DFT results

the reaction Mo(CH2CHCHCH2)3* → Mo(CH2CHCHCH2)2(CH2CHCCH2)* + H* on Mo(110) precovered with 9.1 CO per nm², 1.75 nm² cell / harmonic transition-state theory on r2SCAN+rVV10//rev-vdW-DF2 (remark: the same calculation in rev-vdW-DF2 missed its lab check on clean surfaces' barriers; the program warned about an electronic state; includes a transfer of charge that depends on the cell, and is probably overstated; may be too fast, as any rise to the separated fragments isn't counted) / log10 of the forward rate constant in s⁻¹ (200 °C) 4.7 / log10 of the forward rate constant in s⁻¹ (300 °C) 5.8 / log10 of the forward rate constant in s⁻¹ (400 °C) 6.6
amorphous 3:2:1 indium-gallium-zinc oxide, O atom (bonded to 2 In, 1 Ga and 1 Zn; 3.63 Å from the defect) at interstitial H (charge -1; as a hydroxyl; nearest metals In at 2.6 Å, In at 2.6 Å, Ga at 2.7 Å, In at 2.7 Å and Ga at 3.0 Å) / DFT (r2SCAN) (remark: not checked against measurements; a learned potential made the glass; it may ionize in a larger cell; metals trap two of the electrons, and in HSE06 such forms are almost never as stable as charge +1; without the cell's charged background, about 0.2 eV higher per unit of positive charge; with the core hole its sign may differ) / initial-state O 1s binding-energy shift (relative to its element's mean in the defect-free film) 0.63 eV / initial-state O 1s binding-energy shift (relative to the same atom without the defect) 0.01 eV
α-cristobalite SiO2(101) with 4.9 single silanols per nm², etch step (*O)3SiCl + HCl(g) + H2O(g) → (*O)2SiCl2 + *OH + H2O(g) (HCl breaking the Si-O back bond, with H2O as the proton's relay), 1.63 nm² cell / HSE06-D3(BJ)//r2SCAN+rVV10 with a ωB97M-V cluster correction (remark: not checked against measurements; a proton is already shared or passed in the adsorbed state) / co-adsorption energy of both molecules before reaction (negative if bound) -1.27 eV
the gas-phase dissociation ScPhCl2 → ScCl2 + Ph / B2GP-PLYP-D3(BJ)//ωB97X-D3(BJ) (remark: not checked against measurements) / bond dissociation energy at 0 K 3.69 eV